WC gives K4Pd2TeSe3 [Cm] (remark: doubtful: it includes the strain energy of another functional's geometry) an E_mix (ref. K2PdSe2 and K2PdTe2, both Immm) of 10.41 meV per atom.